First-principles data

CoNbI6 (space group R3) was studied in r2SCAN+U+rVV10, where its density equals 5.34 g/cm³ and its energy above competing phases equals 26 meV/atom.
Pd₁₅Tl₃Bi₂ (space group P4/mmm, No. 123) was studied in r²SCAN, where its density equals 12.98 g/cm³, its energy above competing phases equals 24 meV/atom, its cohesive energy equals 3.85 eV/atom and its states at Fermi level equals 0.49 per eV per atom.
Within r²SCAN, CsAgF₄ (caesium tetrafluoroargentate(III)) (space group I4/mcm, No. 140) is found to have a density of 4.24 g/cm³ and a cohesive energy of 3.08 eV/atom.
When TaN (hexagonal, P-62m) is measured, the density is 14.1 g/cm³ (directly measured, not X-ray density) and the cohesive energy is 7.8 eV per atom (atomization enthalpy at 298 K, thermochemical cycle). Within GGA-PBE, theta-tantalum(III) nitride (space group P6̄m2, No. 187) is found to have a density of 14.82 g/cm³, an energy above competing phases of -59 meV/atom, a cohesive energy of 7.84 eV/atom and a states at Fermi level of 0.03 per eV per atom.
Within GGA-PBE, Ba₂LaSbO₆ (space group C2/m, No. 12) is found to have a density of 6.35 g/cm³, an energy above competing phases of -69 meV/atom and a cohesive energy of 5.53 eV/atom.
As measured, LaCoO3 (R-3c) has a density of 7280 kg/m³ (298 K, from lattice constants). LaCoO3 (space group R3m) was studied in r2SCAN+U, where its density equals 5.75 g/cm³, its energy above competing phases equals 244 meV/atom and its states at Fermi level equals 0.06 per eV per atom.
Within r²SCAN, Na2AuAs (space group Cmcm) is found to have a density of 5.88 g/cm³, an energy above competing phases of -76 meV/atom and a cohesive energy of 2.70 eV/atom.
Within r²SCAN, Ag2BaSiTe4 (space group I222) is found to have a density of 5.68 g/cm³ and a cohesive energy of 3.33 eV/atom.
Within r²SCAN, SrZr2SnS6 (space group Pmn21) is found to have a density of 4.12 g/cm³, an energy above competing phases of 41 meV/atom and a cohesive energy of 5.07 eV/atom.
In experiments on SbF3 (orthorhombic, Ama2), the density is 4.379 g/cm³ (294 K). SbF3 (space group R3m) was studied in r2SCAN+D4, where its density equals 4.54 g/cm³ and its energy above competing phases equals 6 meV/atom.
NbNCl (space group Pmmn) was studied in HSE06+D3, where its density equals 4.76 g/cm³.
LiMnVO₄ (space group Cmcm, No. 63) was studied in r2SCAN+rVV10, where its density equals 3.81 g/cm³, its energy above competing phases equals -8 meV/atom and its cohesive energy equals 5.53 eV/atom.